Simulation summary

compound; symmetry; functional; result; lab value
BaSnOI2; C2/m, no. 12; r²SCAN+rVV10; "crystal density 5.34 g/cc; E_hull (compound itself excluded from the hull) 88 meV/atom; cohesive energy per atom 4.04 eV atom⁻¹"; -
spinel magnesium orthogermanate; -; r2SCAN meta-GGA; "crystal density 4.39 g/cc; cohesive energy per atom 5.23 eV atom⁻¹"; density 4.389 g/cm³ (spinel, single crystal, 298 K)